Calculated properties

Eu₆OsO₁₂ (R3̄, No. 148)
functional: r²SCAN
magnetisation: 1.63 T
spin polarisation at Fermi level: 100 %

Fe₃Rh₁₂Ga (P4/mmm, No. 123)
functional: r²SCAN
magnetisation: 0.20 T
spin polarisation at Fermi level: 6 %

Fe3Ni13 (P-6m2)
functional: r²SCAN
magnetisation: 1.24 T
spin polarisation at Fermi level: -64 %

Fe₂Pd₈Sn (C2/m, No. 12)
functional: r²SCAN
magnetisation: 0.58 T
spin polarisation at Fermi level: -47 %

Sr6In2O (Fm-3m)
functional: r²SCAN
magnetisation: 0.052 T
spin polarisation at Fermi level: -28 %

UNpMnFe (F4̄3m, No. 216)
functional: r²SCAN
magnetisation: 0.003 T
spin polarisation at Fermi level: 94 %

Fe₂CoPt₆ (Fmmm, No. 69)
functional: r²SCAN
magnetisation: 0.98 T
spin polarisation at Fermi level: -27 %

Zr6MnTe2 (P-62m)
functional: r²SCAN
magnetisation: 0.14 T
spin polarisation at Fermi level: -10 %

K2Mn3Cl8 (R-3m)
functional: r²SCAN+U+rVV10
magnetisation: 0.50 T

Fe₇Ga₃ (C2/m, No. 12)
functional: r²SCAN
magnetisation: 1.67 T
spin polarisation at Fermi level: -20 %

Y₈Pd₂Cu (C2/m, No. 12)
functional: r²SCAN
magnetisation: 0.019 T
spin polarisation at Fermi level: -7 %

FePd₂Pt (P4/mmm, No. 123)
functional: r²SCAN
magnetisation: 0.82 T
spin polarisation at Fermi level: -50 %